KMgHF2 in Pmma, No. 51 / the Bethe-Salpeter equation (on r²SCAN's bands) / BSE binding energy of the lowest singlet exciton: 1.289 eV / energy of the first bright exciton relative to the lowest singlet exciton: 0.000 meV / energy difference ΔE between the first non-dark singlet state and the lowest singlet state: 0.000 meV / total oscillator strength of the lowest bright exciton: 5.79 per nm³ / polarization-maximized oscillator strength of the lowest bright excitonic transition: 17.4 per nm³ / ΔE_ST: 666.4 meV